Crystal  Space group  Case  Theory  Remark  Result
beta-Ga2O3  C2/m  Fe on Ga's site next to interstitial H, on the Ga site with 6 O neighbours at a mean 2.00 Å, net spin 4 μB at charge +2 and 5 μB at charge +1  DFT (r2SCAN)  the pair isn't bound at some charges; the host also self-traps holes; such energies were too low in their lab check  vertical valence-band-to-defect transition energy, initial charge +2 1.26 eV
O-adsorbed Ir(100) (θ = 13.6 O/nm², initially adsorbate-free surface)  -  reaction 1/2 O2(g) → O(surface), 1.18 nm² cell  r2SCAN+rVV10  this method missed its lab check  ΔE<sub>r</sub> averaged over coverage from 0 to this value -1.77 eV; ΔE<sub>r</sub> averaged over the coverage interval starting at 10.2 nm⁻² and ending at this coverage -1.36 eV
gaseous MoO2I  -  name: iododioxomolybdenum  G0W0@ωB97X-D3(BJ)//ωB97X-D3(BJ)  not checked against measurements  vertical ionization energy from occupied level 13 (counted from the HOMO, degenerate levels as one) 28.6 eV
an As vacancy near the interface of pseudomorphic In0.5Ga0.5P on GaAs(001)  -  4.9 Å into the GaAs from interface 1, at a site bonded to 4 Ga  hybrid DFT (HSE06)  one site in one model; a metastable level; this method missed its lab check  (+3/+2) charge transition level above the VBM of GaAs 0.08 eV; depth of the (+3/+2) level below the GaAs conduction band minimum 1.17 eV; (+3/+2) charge transition level above the VBM of In<sub>0.5</sub>Ga<sub>0.5</sub>P 0.43 eV; depth of the (+3/+2) level below the In<sub>0.5</sub>Ga<sub>0.5</sub>P conduction band minimum 1.33 eV; (+1/0) charge transition level above the VBM of GaAs 0.75 eV; depth of the (+1/0) level below the GaAs conduction band minimum 0.50 eV
OOH adsorbed on the Ru(0001) surface precovered with 2.9 × 10^14 PF<sub>3</sub>/cm²  -  1.02 nm² cell  rev-vdW-DF2  an adsorbed state may be short-lived  q<sub>ads</sub> (Bader) -0.59 e; ΔWF on adsorption -0.09 eV; maximum harmonic vibrational wavenumber of the adsorbate 3584 cm^-1
H-saturated Ge(100)-(2×1) dimer surface, one H per dimer atom  -  reaction Ge-H* + Zr(NMe2)4 → Ge-NMe2* + ZrH(NMe2)3 (ligand's swap with surface hydrogen), 1.28 nm² cell  r2SCAN+rVV10  not checked against measurements  activation energy with respect to the adsorbed reactant 0.68 eV; ΔE‡ measured from the infinitely separated reactants -0.02 eV; energy barrier of the reverse surface reaction, from adsorbed products 0.33 eV; overall energy barrier including desorption (largest rise from any state to a later one) 1.50 eV
shorted capacitor of monoclinic (P21/c) HfO<sub>2</sub> (001) between O-ended IrO<sub>2</sub>(100) electrodes  -  8 cation planes thick, clamped to the polar phase's lattice, twofold axis a along the polar phase's long axis, rutile IrO2 strained to fit the film, abrupt single-domain model  RPBE on r2SCAN+rVV10 geometries  not checked against measurements; the electrode is strained by up to 5.1%; an electrode reconstructed; the reference film became distorted at an interface  total energy referenced to the corresponding polar-phase capacitor -38 meV per formula unit; contribution of both interfaces and the field to the energy difference from the polar capacitor 0.38 J m-2
HCl + Zn(OH)(TeH)(H<sub>2</sub>O)<sub>2</sub> → ZnCl(OH)(H<sub>2</sub>O)<sub>2</sub> + TeH<sub>2</sub> (in water)  -  undissociated molecules at 1 mol/L in pure water, no explicit solvent  LC-ωPBE-D3(BJ)/SMD//B3LYP-D4  checked against only a few measurements  Gibbs free energy of reaction at 25 °C -32.4 kJ mol⁻¹
the aqueous cleavage of the Si-O bond of Si(OSiH3)2Cl-OSiH3 (a cluster model of SiO2) by water (helped by H3PO4)  -  3 further explicit waters, etchant at 1 mol/L, associative path  ωB97M-V/SMD//B3LYP-D4  this method missed its lab check; the change with temperature is unreliable; a structure keeps a stray imaginary mode  Gibbs free energy barrier at 80 °C (largest rise from the reactants or any preceding minimum) 82.9 kJ mol⁻¹; log10 of the Eyring rate constant per bond (s⁻¹) at 80 °C and 1 M etchant 0.6; Gibbs free energy barrier at 160 °C (largest rise from the reactants or any preceding minimum) 100.6 kJ mol⁻¹; log10 of the Eyring rate constant per bond (s⁻¹) at 160 °C and 1 M etchant 0.8
amorphous indium zinc oxide with an atomic In:Zn ratio of 5:1  -  In atom (bonded to 5 O; 2.44 Å from the defect) at an O vacancy (charge 0; the missing O was bonded to 4 In; nearest metals In at 1.9 Å, In at 1.9 Å, In at 2.3 Å, In at 2.4 Å and In at 3.8 Å)  HSE06 on r2SCAN geometries  such values missed their lab check, which had only other elements; a learned potential made the glass; it may ionize in a larger cell; the sign means little, as η is near 1  ¹¹⁵In nuclear quadrupole coupling constant (C_Q) 344 MHz
amorphous 5:1:6 indium-gallium-zinc oxide  -  Zn atom (bonded to 4 O; to 5 O without the defect; 2.26 Å from the defect) at interstitial H (charge -1; as a hydroxyl; nearest metals Zn at 2.3 Å, In at 2.5 Å, Ga at 2.8 Å, In at 3.0 Å and Zn at 3.2 Å)  LAK on r2SCAN geometries  such values missed their lab check; a learned potential made the glass; it may ionize in a larger cell; metals trap two of the electrons, and in HSE06 such forms are almost never as stable as charge +1; includes a lasting rearrangement of the glass  ⁶⁷Zn quadrupolar coupling constant C_Q 26.0 MHz
amorphous In-Ga oxide (In:Ga = 2:1)  -  H atom (neighbours Ga at 1.58 Å (which has 3 O), In at 2.20 Å (5 O); nearest O at 2.54 and 2.65 Å; H at 2.15 Å) at an O vacancy holding two H (charge 0; as two H on metals; the missing O was bonded to 2 In and 2 Ga; nearest metals Ga at 2.0 Å, Ga at 2.0 Å, In at 2.6 Å, In at 2.6 Å and Ga at 3.5 Å)  LAK on r2SCAN geometries  such values missed their lab check, which had only other elements; a learned potential made the glass  ²H quadrupole coupling constant C_Q 0.083 MHz; EFG asymmetry parameter η 0.11
Si-Si bond oxidation by peracetic acid in water (Si cluster model SiF<sub>3</sub>-Si(OH)<sub>3</sub>)  -  3 further explicit waters, etchant at 1 mol/L, multistep oxidation  ωB97M-V/SMD//B3LYP-D4  this method missed its lab check; the change with temperature is unreliable  Gibbs free energy barrier at 80 °C (largest rise from the reactants or any preceding minimum) 47.0 kJ mol⁻¹; log10 of the Eyring rate constant per bond (s⁻¹) at 80 °C and 1 M etchant 5.9
zinc-blende GaAs  -  (V<sub>As</sub> + B<sub>Ga</sub>) complex, charge 0, spin 1/2, about Cs symmetry, nucleus: As with 4 Ga at 2.44 to 2.50 Å, 6.59 Å from the atom with the most spin, mean of 2 alike  r2SCAN on HSE06 geometries  this charge is never the stable one  eQV_zz/h at the ⁷⁵As nucleus -23.7 MHz; atomic spin population (Voronoi partitioning) 0.007 electrons
bare CoSi2(111), ending in a Si-Co-Si trilayer  -  ordered monolayer of the carboxylic acid C13H26O2 (R-COOH → RCOO* + ½ H2, R = dodecyl)  r2SCAN+rVV10 on rev-vdW-DF2 geometries  this kind of calculation missed its lab check; at one density or more, includes a rearrangement of the surface  optimal packing density among 3.28, 4.1 and 5.47 (lowest energy per molecule) 4.10 molecules/nm²
zinc-blende ZnSe  -  point defect Mn<sub>Zn</sub>, in the growth that favours it most, with chemical potentials relative to the elements of -1.87 eV for Mn and -1.55 eV for Zn  r2SCAN with HSE06 band edges  the defect may not keep this charge in a larger cell; not checked against measurements  E<sub>f</sub>(q = +1, E<sub>F</sub> = E<sub>VBM</sub>) 0.18 eV